the C_Si–F complex near the interface between SiO₂ and the polar faces of 4H-SiC (in the 4H-SiC, 5.8 Å away from interface 1 with SiO₂, Si face (0001)) was studied in HISS (remark: one site in one model; a metastable level in HSE06; includes a wider rearrangement of the stack; the same calculation in HSE06 missed its lab check), where its (+3/+2) charge transition level above the VBM of 4H-SiC equals 1.26 eV and its (+2/+1) charge transition level above the VBM of 4H-SiC equals 1.14 eV.